At the PBE0 level, the Al_Hf–Mg_Hf pair in o-HfO₂ [Pca2₁, No. 29] (remark: the host may rearrange around Al_Hf–Mg_Hf(0); the host may rearrange around Mg_Hf(0)) shows a binding energy of the complex ((Al_Hf-Mg_Hf) (q = 0) from Al_Hf (q = 0) + Mg_Hf (q = 0), > 0 is attractive) of 1.30 eV.